Computed values

With DFT-PBEsol, we obtain for the (11-20) facet of Nb2CoCuSn2 intermetallic (P3m1) (8.7 Å film) a mean nearest-neighbour distance of 2.524 Å, a separation of the film's two opposite outermost atomic planes of 7.094 Å and a shortest interatomic distance d_min of 2.332 Å. Calculations on the (110) Nb2TaCN2 surface (I4mm) (6.6 Å film) with DFT-r2SCAN yield a mean nearest-neighbour distance of 2.133 Å, a separation of the film's two opposite outermost atomic planes of 4.893 Å and a shortest interatomic distance d_min of 2.048 Å. With DFT-r2SCAN, we obtain for the (100) HfGeO4 surface (Cmmm) (12.9 Å film) a mean nearest-neighbour distance of 1.901 Å, a separation of the film's two opposite outermost atomic planes of 12.58 Å and a shortest interatomic distance d_min of 1.782 Å. Calculations on a sheet of 3R-ZnIn2S4 (2 layers) with PBE+D3(BJ) yield a mean nearest-neighbour distance of 2.437 Å, a distance between the outermost atomic planes of 21.81 Å and an average layer-to-layer distance of 12.34 Å. With r2SCAN+D3(BJ), we obtain for a sheet of tungsten molybdenum selenide (WMoSe4) (Pmmn) (2 layers) a mean nearest-neighbour distance of 2.527 Å, a distance between the outermost atomic planes of 9.867 Å and an average layer-to-layer distance of 6.541 Å. Calculations on a (10-10) film of Sr (about 11 Å thick, with Mg for the outermost Sr) with DFT-PBEsol yield a mean nearest-neighbour distance of 3.673 Å, a distance between the outermost atomic planes of 6.721 Å and a distance from a substituent to the closest unsubstituted atom of the slab of 3.483 Å. With DFT-r2SCAN, we obtain for the (010) YSc2InAlN5 surface (Imm2) (4.6 Å film) a mean nearest-neighbour distance of 2.163 Å, a separation of the film's two opposite outermost atomic planes of 2.768 Å and a shortest interatomic distance d_min of 1.970 Å. Calculations on a sheet of InGaSSe (P-3m1) (1 layer) with PBE+D3(BJ) yield a mean nearest-neighbour distance of 2.514 Å, a distance between the outermost atomic planes of 5.052 Å and a cell length a of 3.798 Å. With DFT-PBEsol, we obtain for the (110) facet of LaBi2 intermetallic (Cmce) (9.2 Å film) a mean nearest-neighbour distance of 3.187 Å, a separation of the film's two opposite outermost atomic planes of 7.004 Å and a shortest interatomic distance d_min of 3.077 Å. With DFT-PBEsol, we obtain for the (110) facet of TiO2(B) (10.7 Å film) a mean nearest-neighbour distance of 1.826 Å, a separation of the film's two opposite outermost atomic planes of 9.789 Å and a shortest interatomic distance d_min of 1.758 Å. With DFT-r2SCAN, we obtain for the (110) facet of iridium oxide (IrO2) (Pa-3) (6.9 Å film) a mean nearest-neighbour distance of 1.931 Å, a separation of the film's two opposite outermost atomic planes of 6.478 Å and a shortest interatomic distance d_min of 1.893 Å. Calculations on the (001) delta-TiN surface (14.9 Å film) with DFT-PBE yield a mean nearest-neighbour distance of 2.090 Å, a separation of the film's two opposite outermost atomic planes of 12.87 Å and a shortest interatomic distance d_min of 2.002 Å. With PBE+D3(BJ), we obtain for a sheet of Ga2TeSe (R3m) (2 layers) a mean nearest-neighbour distance of 2.513 Å, a distance between the outermost atomic planes of 13.03 Å and an average layer-to-layer distance of 8.124 Å. With DFT-PBEsol, we obtain for the (100) surface of Au3In (Pmmn) (7.1 Å film) a mean nearest-neighbour distance of 2.908 Å, a separation of the film's two opposite outermost atomic planes of 5.052 Å and a shortest interatomic distance d_min of 2.871 Å. Calculations on a sheet of tin platinum selenide (SnPtSe4) (P2/m) (4 layers) with rVV10 yield a mean nearest-neighbour distance of 2.608 Å, a distance between the outermost atomic planes of 19.91 Å and an average layer-to-layer distance of 5.619 Å. Calculations on the (11-20) facet of MgCu3 intermetallic (R-3m) (8.1 Å film) with DFT-PBEsol yield a mean nearest-neighbour distance of 2.477 Å, a separation of the film's two opposite outermost atomic planes of 7.725 Å and a shortest interatomic distance d_min of 2.395 Å.